Calculations on Sc<sub>3</sub>CP (space group Cmcm) with AM05 (remark: doubtful: it includes the strain energy of another functional's geometry) yield a heat of formation of -0.98 eV atom⁻¹.
With LDA, we obtain for a neutral Na<sub>Rb</sub> center in CsRbNa<sub>2</sub>Se<sub>2</sub> (space group P4mm) (24-atom cell, μ<sub>i</sub> = μ<sub>i</sub>(pure element)) (remark: doubtful: it includes the strain energy of another functional's geometry) a formation enthalpy of 0.80 eV.
With HSE06, we obtain for In<sub>3</sub>Al<sub>2</sub>P<sub>4</sub>As (010) (space group Imm2) (thickness t = 6.1 Å) a CBM depth below vacuum of 4.71 eV.
With PBEsol, we obtain for an Al<sub>Co</sub> center in Heusler Co<sub>2</sub>FeSi (1 out of 16) a density of electronic states g(E) within roughly 0.4 eV on either side of the Fermi level of 1.088 states/eV per atom, a spin polarization around the Fermi energy of -66.67 %, a total spin magnetic moment of the cell of 39.98 μ_B and a largest local magnetic moment (spin contribution) of 2.703 μ_B.
Calculations on a neutral Pt vacancy in HfPt2O6 (space group P-31m) (27-atom cell) with r2SCAN yield a calculated largest spacing between adjacent energy levels near the Fermi level of 1.628 eV and a calculated energy of the lowest unoccupied state relative to the highest occupied state of 0.000 eV.
Calculations on a neutral V<sub>O</sub> center (site 2 of 2) in La<sub>3</sub>LuO<sub>6</sub> (space group R-3) (40-atom cell, μ<sub>i</sub> = μ<sub>i</sub>(pure element)) with r2SCAN+D4 yield a formation enthalpy of 7.03 eV.
Calculations on a 2D slab of Po<sub>2</sub>Bi<sub>2</sub>S (space group R-3m) (2-layer) with rev-vdW-DF2 yield an ionisation energy of 5.01 eV.
With HISS, we obtain for a Co<sub>Ge</sub> center in Sc<sub>3</sub>GeS<sub>2</sub> (space group P-3m1) (1 out of 4) a density of electronic states g(E) within roughly 0.4 eV on either side of the Fermi level of 0.327 states/eV per atom.
Calculations on Rh<sub>5</sub>Co<sub>8</sub>Ni<sub>3</sub> (space group P3m1) with r2SCAN (remark: doubtful: it includes the strain energy of another functional's geometry) yield a heat of formation of 0.05 eV atom⁻¹.
Calculations on neutral antisite Se on the S sublattice (Se_S) (site 3 of 3) in GaAsS3Se (space group #1) (36-atom cell, from the pure elements) with r2SCAN yield a formation enthalpy of 0.14 eV.
Calculations on Ga<sub>3</sub>Al<sub>2</sub>P<sub>3</sub>Sb<sub>2</sub> (space group Imm2) with N12-SX yield a calculated energy gap of 1.42 eV.
Calculations on ZrMoSi (010) (space group Pnma) (thickness t = 7.0 Å) with r2SCAN yield an average nearest-neighbor distance of 2.574 Å, a geometric slab thickness excluding atomic radii of 5.525 Å and a separation of the closest pair of atoms of 2.501 Å.